With r2SCAN, we obtain for triclinic LaCu2InO4 in P-1 a calculated largest energy gap near the Fermi level of 1.489 eV and a calculated HOMO-LUMO gap of 1.489 eV.

Calculations on a neutral v_Se center (6-fold site) in laitakarite (Bi4Se3) (selenium-rich, 28 atoms/cell) with r²SCAN+D3(BJ) (remark: doubtful: it includes the strain energy of another functional's geometry) yield a defect formation enthalpy ΔHf of 2.37 eV.

Calculations on a neutral Te_Pb center in rhombohedral PbMgSeTe in R3m (28-atom supercell) with HSEsol yield a calculated largest energy gap near the Fermi level of 0.902 eV and a calculated HOMO-LUMO gap of 0.902 eV.

With LAK, we obtain for a Zr_Ti center in O3-NaTiO2 (1 out of 7) (remark: doubtful) a spin polarization near the Fermi level of -30.28 %, a total magnetization of the cell of 5 μB and a maximum atom-resolved spin moment of 0.726 μB.

With PBE, we obtain for Y substituting for Hf (site 3 of 3) in Hf2TaNbC4 in C2/m (12.5% Y) an average DOS within approximately ±0.4 eV of the Fermi level of 0.288 states/eV per atom.

Calculations on the trigonal Pd5Ni(10-10) surface in P-3m1 (9.6-Å-thick slab) with PBE yield a ⟨dNN⟩ of 2.637 Å, a distance between the top and bottom atomic planes of the slab of 8.730 Å and a shortest nearest-neighbor distance of 2.514 Å.

With r2SCAN, we obtain for a W_Ta center in orthorhombic Ta2O5 in Cmmm (x_W = 25%) (remark: doubtful) a total magnetization of the cell of 0.315 μB and a maximum atom-resolved spin moment of 0.236 μB.

Calculations on La2AuZn in P4/mmm with PBE (remark: without LO-TO splitting) yield a top zone-centre optical mode of 111 cm^-1.

Calculations on the (11-20) surface of Al2NP in P3m1 (3.5 Å film) with PBE+D3(BJ) yield an IP of 5.71 eV.

Calculations on the B27-TiB(010) surface (4.6-Å-thick slab) with r2SCAN (remark: doubtful: it includes the strain energy of another functional's geometry) yield a γ_surf of 3.27 J m⁻².

Calculations on monoclinic ordered Mg0.125Cd0.125Zn0.75O in Cm with SevenNet-l3i5 (machine-learned potential) yield an enthalpy of formation of -1.52 eV/atom.

With GFN1-xTB (tight binding), we obtain for trigonal ordered Sn0.75Si0.25 in P3m1 an average volume per atom of 30.7 A^3/atom.